Simulation summary

When Bi at the W position (site 3 of 4) in ordered WSe1.75Te0.25 [Pm, no. 6] (doped with 25% bismuth) is calculated with PBE+D3(BJ) (remark: doubtful), the M_tot per cell is 0.346 Bohr magnetons and the largest atomic spin magnetic moment is 0.162 Bohr magnetons.

We ran DFT-PBEsol on TaW2 (10-10) [P-3m1, no. 164] (7.9 Å slab) (remark: doubtful: it includes the strain energy of another functional's geometry) and found that its specific surface energy is 3.68 J/m^2.

We ran rev-vdW-DF2 on a freestanding sheet of ordered TlCl0.5I0.5 [Amm2, no. 38] (3L) and found that its calculated band gap is 1.36 eV.

We ran DFT-PBE on a freestanding sheet of ordered FeSe0.25S0.75 (remark: doubtful: it includes the strain energy of another functional's geometry) and found that its E_mix (reference: FeS and FeSe sheets of the same type) is -4.103 meV atom⁻¹.

When the (11-20) surface of ScCu2N2Cl [P-6m2] (9.5 Å film) is calculated with DFT (r2SCAN), the specific surface energy is 0.56 J/m^2.

We ran PBE+D3(BJ) on Sb2Cl3I3 [P31m] and found that its incompressibility is 11 GPa.

When the (001) surface of Co2GeSi [P21] (4.6 Å film) is calculated with DFT-PBE, the WF is 4.59 eV.

When K4HfCS6 (010) [Imm2, no. 44] (5.7 Å slab) is calculated with DFT (r2SCAN), the IP is 4.17 eV.

We ran PBE+D3 on a freestanding sheet of ZnI2O6 [P3, no. 143] (2L) (remark: doubtful) and found that its IP is 5.13 eV.

When a neutral Mg vacancy in antifluorite Mg2Ge [Fm-3m, no. 225] (24-atom supercell, Mg-rich conditions) is calculated with DFT-PBEsol (remark: doubtful), the energy of formation is 1.70 eV.

When delafossite InCuO2 (10-10) [R-3m, no. 166] (4.8 Å slab) is calculated with DFT-PBE, the WF is 5.53 eV.

We ran DFT-PBEsol on Mo2Co2NiSi4 (11-20) [P3m1, no. 156] (3.7 Å slab) and found that its specific surface energy is 2.09 J/m^2.

We ran vdW-DF-cx on RhCo (11-20) [P-6m2, no. 187] (6.5 Å slab) (remark: doubtful: it includes the strain energy of another functional's geometry) and found that its specific surface energy is 3.10 J/m^2.

We ran DFT-PBEsol on a (101) film of ZnGa2S4 (about 9 Å thick (on the ordered crystal's own axes), with O for the outermost S) and found that its EA is 4.20 eV.

When a neutral P interstitial in NiSi3P4 [I-42m] (32-atom cell, from the pure elements) is calculated with WC (remark: doubtful: it includes the strain energy of another functional's geometry), the energy of formation is 2.73 eV.

When Pd at the Li position in ferroelectric LiTaO3 (sublattice concentration 1/8) is calculated with B3LYP, the calculated electronic gap between occupied and empty levels is 0.000 eV, the M_tot per cell is 1 Bohr magnetons and the largest atomic spin magnetic moment is 0.784 Bohr magnetons.

We ran PBE+D3(BJ) on P at the S position (site 5 of 6) in Mo4S6SeTe [P3m1, no. 156] (sublattice concentration 1/18) (remark: doubtful) and found that its M_tot per cell is 0.167 Bohr magnetons and its largest atomic spin magnetic moment is 0.022 Bohr magnetons.

When a neutral Ta-on-Nb antisite (site 1 of 2) in HfTaNb2N4 [P3m1, no. 156] (cell size N_atoms = 32) is calculated with DFT (r2SCAN), the average outward relaxation of the first-neighbor shell around the defect is -0.016 Å and the greatest distance moved by any host atom is 0.017 Å.

When the (110) surface of AlSb [F-43m] (4.4 Å film) is calculated with RPBE, the calculated band gap is 1.50 eV. In experiments on bulk AlSb (F-43m), the band gap is 1.6 eV (300 K).

We ran DFT-PBE on the (11-20) surface of TaNbN2 [P-6m2] (4.4 Å film) and found that its calculated band gap is 0.00 eV.

When hexagonal close-packed Lu (0001) (16.4 Å slab) is calculated with DFT-PBE, the average nearest-neighbor distance ⟨dNN⟩ is 3.385 Å, the separation of the film's two opposite outermost atomic planes is 13.65 Å and the shortest nearest-neighbor distance is 3.372 Å.

We ran HSE06@PBE on HfZrO3Te [Pmm2] and found that its calculated band gap is 1.13 eV.

When Mn at the Fe position in FeAlO3 [R32, no. 155] (sublattice concentration 1/8) is calculated with DFT-PBEsol, the lattice parameter a is 4.879 Å, the lattice parameter c is 13.30 Å, the avg. dopant–NN distance (6 neighbors) is 1.932 Å and the relative change in volume per atom is -0.337 %.

When Ga2Al3P2As3 [Imm2, no. 44] is calculated with DFT (r2SCAN) (remark: doubtful: it includes the strain energy of another functional's geometry), the formation energy is -0.60 eV/atom.

When tetragonal ZrO2 (100) (12.7 Å slab) is calculated with hybrid DFT (HSE06), the EA is 1.68 eV. In experiments on ZrO2 (phase not stated), the electron affinity is 2.4 eV.

We ran DFT-PBEsol on CoTi (110) [Pm-3m, no. 221] (6.2 Å slab) (remark: doubtful) and found that its average DOS within approximately ±0.2 eV of the Fermi level is 0.769 states/eV per atom.

We ran DFT-PBEsol on LaPd2Al2 (100) [P4/nmm, no. 129] (8.8 Å slab) and found that its average DOS within approximately ±0.2 eV of the Fermi level is 0.729 states/eV per atom.

When N at the O position (next to 1 Ru) in KLaRuO4 [I4mm, no. 107] (biaxial ε∥ = +3% on (001), 12.5% N) is calculated with DFT-PBEsol, the average DOS within approximately ±0.4 eV of the Fermi level is 0.779 states/eV per atom.

We ran DFT-PBE on a (0001)-oriented film of Sb (approximately 15 Å thick) and found that its average DOS within approximately ±0.2 eV of the Fermi level is 0.114 states/eV per atom.

When ZrHf5C3N3 [Cm, no. 8] is calculated with PET-MAD-S 1.6 (machine-learned potential), the V/N is 12.2 Å³/atom.

We ran DFT-PBEsol on Sn at the Ga position (site 1 of 3) in In2Ga3AsN4 [P1, no. 1] (sublattice concentration 1/9) and found that its ΔE_sub is 1.56 eV.

We ran DFT (LDA) on the (010) surface of monoclinic HfO2 [P21/c] (5.2 Å film) and found that its IP is 3.95 eV.